Computed values

With r²SCAN, we obtain for Sc2ZrZn3 (P4/mmm) a site moments (Sc) of 0.08 μB and a site moments (Zr) of 0.18 μB.